First-principles data

BrHMnO (space group C2/m, no. 12) | r²SCAN+rVV10 | largest atomic moment: 4.16 μB | magnetisation: 0.00 T | lead of parallel spins over the best other order: -9 meV per magnetic atom
Al₂CrS₄ (space group I222, no. 23) | DFT (r2SCAN) | largest atomic moment: 3.33 μB | magnetisation: 0.31 T | lead of parallel spins over the best other order: 3 meV per magnetic atom